{"compound": "Se3S", "space_group": "Im-3m", "method": "GGA-PBEsol", "remark": "doubtful: the cell and its end members may not have kept one structure", "mixing enthalpy (reference states: Se and S, both in space group Pm-3m) [meV per atom]": 7.760}
{"compound": "SeS", "space_group": "P4/mmm", "method": "PBEsol+D3(BJ)", "remark": "doubtful: the cell and its end members may not have kept one structure", "mixing enthalpy (reference states: Se and S, both in space group Pm-3m) [meV per atom]": 10.51}